Computed values

Within PBEsol at r2SCAN's lattice, a C–N defect pair (C_Si–Nᵢ) in Si (charge 0, C1 symmetry, local vibrational mode: the 2nd highest of 5) is found to have a vibrational wavenumber in the harmonic approximation using a cell with 64 sites and a single k point of 742 cm^-1.

Within HSE06 on r2SCAN+rVV10 geometries, tetragonal ZrO₂:Ce (P42/nmc, Ce at 6.25% of cations) (εxx = εyy = -1% referred to the polar phase's (001) plane, this phase's own lowest-energy orientation, one SQS realization, Zr₃₀Ce₂O₆₄) (remark: not checked against measurements) is found to have a theoretical electronic band gap (counting any defect levels) of 4.32 eV.